Computed values

According to PBEsol, monoclinic WFe₃Sb₄ [P2/m, monoclinic] has an average distance from the Fe site to its 8 nearest neighbors of 2.595 Å.